DFT results

Formula, Symmetry, Method, Result
RbCaSbCl₆, #149, DFT-PBEsol, elastic stiffness constant C33 11.28 GPa; elastic stiffness constant C44 5.89 GPa; Poisson's ratio (Voigt–Reuss–Hill average) 0.334; isotropic aggregate VP 2.764 km s⁻¹; vt (polycrystal) 1.381 km s⁻¹; θD from elastic constants 143.2 K
Y2CuZnP2O2, P-4m2, DFT-PBEsol, elastic stiffness constant C33 103.8 GPa; elastic stiffness constant C44 35.23 GPa; Poisson's ratio (Voigt–Reuss–Hill average) 0.292; isotropic aggregate VP 5.267 km s⁻¹; vt (polycrystal) 2.854 km s⁻¹; θD from elastic constants 381.5 K
YCu₃P, #107, DFT (r2SCAN), elastic stiffness constant C33 159.6 GPa; elastic stiffness constant C44 61.74 GPa; Poisson's ratio (Voigt–Reuss–Hill average) 0.322; isotropic aggregate VP 5.296 km s⁻¹; vt (polycrystal) 2.714 km s⁻¹; θD from elastic constants 365.4 K
WNi₄, #166, DFT-PBEsol, elastic stiffness constant C33 417.4 GPa; elastic stiffness constant C44 88.57 GPa; largest on-site spin moment 0.571 μB; Poisson's ratio (Voigt–Reuss–Hill average) 0.412; isotropic aggregate VP 4.941 km s⁻¹; vt (polycrystal) 1.912 km s⁻¹
MgY₂Te₄, #166, DFT (LDA), elastic stiffness constant C33 59.40 GPa; elastic stiffness constant C44 17.23 GPa; Poisson's ratio (Voigt–Reuss–Hill average) 0.253
SrMgZn₂Ge₂, #164, hybrid DFT (HSE06), elastic stiffness constant C33 59.07 GPa; elastic stiffness constant C44 26.80 GPa; Poisson's ratio (Voigt–Reuss–Hill average) 0.294; isotropic aggregate VP 4.137 km s⁻¹; vt (polycrystal) 2.233 km s⁻¹; θD from elastic constants 268.4 K
CaPtGeSi₂, #107, hybrid DFT (HSE06), elastic stiffness constant C33 180.7 GPa; elastic stiffness constant C44 51.03 GPa; Poisson's ratio (Voigt–Reuss–Hill average) 0.311; isotropic aggregate VP 5.030 km s⁻¹; vt (polycrystal) 2.636 km s⁻¹; θD from elastic constants 333.2 K
RbInGeBr₆, #149, DFT-PBEsol, elastic stiffness constant C33 11.18 GPa; elastic stiffness constant C44 5.32 GPa; Poisson's ratio (Voigt–Reuss–Hill average) 0.344; isotropic aggregate VP 2.184 km s⁻¹; vt (polycrystal) 1.066 km s⁻¹; θD from elastic constants 107.6 K